Simulation summary

1. reaction AlF2I⁺(g) → AlFI⁺(g) + F(g): ωB97M-V//ωB97X-D3(BJ) (remark: not checked against measurements) dissociation energy (T = 0 K) 4.13 eV
2. reaction SbFCl2⁺(g) → SbFCl⁺(g) + Cl(g): ωB97M-V//ωB97X-D3(BJ) (remark: not checked against measurements) dissociation energy (T = 0 K) 1.20 eV
3. gas-phase dissociation W(SiMe3)F5⁺ (rearranged) → W(SiMe3)F4⁺ + F: ωB97M-V//ωB97X-D3(BJ) (remark: not checked against measurements; a ground state's spin is unsure) dissociation energy (T = 0 K) 5.26 eV
4. bond cleavage in gaseous RhH(PF3)⁻ yielding Rh(PF3)⁻ and a neutral H atom: ωB97M-V//ωB97X-D3(BJ) (remark: not checked against measurements) dissociation energy (T = 0 K) 3.00 eV
5. reaction MoOCl4⁺(g) → MoOCl3(g) + Cl⁺(g): ωB97M-V//ωB97X-D3(BJ) (remark: not checked against measurements) dissociation energy (T = 0 K) 4.63 eV
6. the gas-phase dissociation HfH2F⁺ → HfHF⁺ + H: ωB97M-V//ωB97X-D3(BJ) (remark: not checked against measurements) dissociation energy (T = 0 K) 2.96 eV
7. the gas-phase dissociation Ru(allyl)Br(CO)3⁺ → RuBr(CO)3 + allyl⁺: ωB97M-V//ωB97X-D3(BJ) (remark: not checked against measurements) dissociation energy (T = 0 K) 2.27 eV
8. gas-phase dissociation Co(CO)(NO)(SMe2)⁺ → Co(NO)(SMe2)⁺ + CO: ωB97M-V//ωB97X-D3(BJ) (remark: not checked against measurements; far from the other functionals; spin-contaminated; a ground state's spin is unsure) dissociation energy (T = 0 K) 0.87 eV
9. gas-phase fragmentation reaction [TiCl4(OH2)]⁺ → [H2O]⁺ + TiCl4: ωB97M-V//ωB97X-D3(BJ) (remark: not checked against measurements) dissociation energy (T = 0 K) 2.74 eV
10. the gas-phase dissociation MoMeF⁺ → MoMe + F⁺: ωB97M-V//ωB97X-D3(BJ) (remark: not checked against measurements) dissociation energy (T = 0 K) 14.73 eV
11. the gas-phase dissociation RuF3(NH2)⁺ → RuF3 + NH2⁺: ωB97M-V//ωB97X-D3(BJ) (remark: not checked against measurements) dissociation energy (T = 0 K) 3.75 eV
12. gas-phase dissociation TiMeF2⁻ → TiMeF + F⁻: ωB97M-V//ωB97X-D3(BJ) (remark: not checked against measurements; a ground state's spin is unsure) dissociation energy (T = 0 K) 3.92 eV
13. dissociation of gaseous CF3CH2⁻ into CF3 and CH2⁻, parent molecule: 2,2,2-trifluoroethyl radical: ωB97M-V//ωB97X-D3(BJ) (remark: not checked against measurements) dissociation energy (T = 0 K) 5.48 eV
14. gas-phase dissociation GeMe2(SiH3)⁻ → GeMe2⁻ + SiH3: ωB97M-V//ωB97X-D3(BJ) (remark: not checked against measurements) dissociation energy (T = 0 K) 3.05 eV
15. gas-phase dissociation In(SiMe3)Cl2⁺ → InCl2⁺ + SiMe3: ωB97M-V//ωB97X-D3(BJ) (remark: not checked against measurements) dissociation energy (T = 0 K) 2.33 eV
16. gas-phase dissociation ZrCp2Me2⁻ → ZrCp2Me + CH3⁻: ωB97M-V//ωB97X-D3(BJ) (remark: not checked against measurements) dissociation energy (T = 0 K) 2.77 eV